DFT results

At the PET-MAD-S 1.6 (machine-learned potential) level, CdGaSbS in R3m, #160 (under biaxial strain of -1.6% in the (11-20) plane) shows a mean atomic volume of 26.6 Å^3/atom.

At the DFT-PBEsol level, Cd2HgZnSe4 in Cm (+1.6% biaxial strain in the (001) plane) shows a frequency of the lowest Γ-point optical mode (negative values denote imaginary frequencies) of 27.21 1/cm.

At the DFT-r2SCAN level, In2SiS in R-3m, #166 shows a density of 5.516 g/cm3, an average nearest-neighbor distance ⟨dNN⟩ of 2.778 Å, a lattice parameter along the a axis of 3.880 Å, a cell length c of 20.07 Å and a mean distance between the indium site and the 6 closest atoms of 2.796 Å.

According to MS0, IrPS in P213, #198 (+2.4% strain applied along the [001] axis) has an E_strain of 11.61 meV atom⁻¹ and an applied uniaxial stress (σ > 0 for tension) of 10.33 GPa.

According to GAM, Ag6InSn in P-6m2, #187 has a formation energy per atom of -0.06 eV per atom.

According to SCAN, NbCu2 in Immm, #71 has a mean atomic volume of 13.7 Å^3/atom.

At the DFT-r2SCAN level, TiTaW2Mo4 in P4/mmm shows a lattice parameter along the a axis of 4.480 Å, a cell length c of 6.340 Å, a density of 12.79 g/cm3 and an average nearest-neighbor distance ⟨dNN⟩ of 2.742 Å.

At the r2SCAN+D3(BJ) level, Ta4V4AlSn3 in P2/m, #10 shows an electronic density of states near the Fermi level (within about 0.4 eV) of 0.735 states/eV per atom and a ΔE_mix vs. Imma TaVSn and Imma TaVAl of -6.175 meV atom⁻¹.

At the DFT-r2SCAN level, CsCaAs in P4/nmm, #129 shows an electron effective mass m* of 0.34 m₀.

At the N12 level, In4SnS3 in I4/mmm shows an electronic density of states near the Fermi level (within about 0.2 eV) of 0.264 states/eV per atom.

At the DD-r2SCANH+SOC level, ordered LiGaSe1.5Te0.5 in C2, #5 (under biaxial strain of +2% in the (010) plane, other dimensions fixed) shows a computed lowest direct band-gap energy E_dir of 3.171 eV.

According to PET-OMAD-S (machine-learned potential), KGaSe2 in C2/c, #15 has a formation energy per atom of -0.91 eV per atom.

At the DFT-PBEsol level, Na2ScO6I in R-3, #148 shows a frequency of the lowest Γ-point optical mode (negative values denote imaginary frequencies) of 70.22 1/cm, an average high-frequency dielectric constant of 4.005, a direction-averaged n(0) of 2.001 and a birefringence (ne − no) of 0.018.

At the DFT-r2SCAN level, HfTaTiSi6 in P2, #3 shows a mean distance between the titanium site and the 10 closest atoms of 2.704 Å.

According to DFT-r2SCAN, MgCaZn3O5 in Imm2 has a formation energy per atom of -2.10 eV per atom.

According to DFT-r2SCAN, ordered Mg0.75Hg0.25Se in Cmmm, #65 (remark: without LO-TO splitting) has a highest-frequency Γ mode without LO–TO splitting of 298 1/cm.

At the RPA@r2SCAN level, Ta2Pd in I4/mmm shows a formation energy per atom of -0.22 eV per atom.

At the DFT-r2SCAN level, LiTlGeF6 in P312 (remark: without LO-TO splitting) shows a highest-frequency Γ mode without LO–TO splitting of 608 1/cm.

At the PET-OMAD-S (machine-learned potential) level, hcp Ba (initially HCP) shows a Debye characteristic temperature from elastic data of 89.79 K. In the lab, Ba (phase not stated) shows a Debye temperature of 110 K (low temperature limit).

At the PBEsol+SOC level, MnAu2 in Immm, #71 (in the unit cell of MnPt2) shows a total magnetic moment per atom of 1.29 μB per atom. In experiments on unstrained MnAu2 (tetragonal, I4/mmm), the saturation moment per atom is 1.13 μB (in a saturating field, field-induced ferromagnetic state, fields up to 300 kOe, pulsed-field magnetization).

At the DFT-r2SCAN level, Pt4SiGe3 in R3m (on the lattice of Sn4SiGe3) (remark: doubtful: a control may not isolate what it is meant to, or may not be quite as described) shows an electronic density of states near the Fermi level (within about 0.2 eV) of 0.272 states/eV per atom.

At the DFT-PBEsol level, W2Mo in Cmmm, #65 shows a computed band gap of 0.00 eV.

At the DFT (LDA) level, MgGa2HfO6 in R3, #146 shows a computed band gap of 3.65 eV.

At the DFT-HSE06 level, Hf2Ti2C in P-3m1, #164 (in the unit cell of Hf2Ti2O) shows an electronic density of states near the Fermi level (within about 0.2 eV) of 0.405 states/eV per atom.